When a parallel bilayer of BN in Ab Ab stacking (out-of-plane pressure of 1 GPa, stacking labeled bottom to top, anions in uppercase) is calculated with optB86b-vdW (remark: not checked against measurements; sensitive to the choice of valence shells), the energy (enthalpy) relative to Ab Bc stacking is 36.75 meV per unit cell and the vdW gap d_vdW (atomic plane to atomic plane) is 3.447 Å.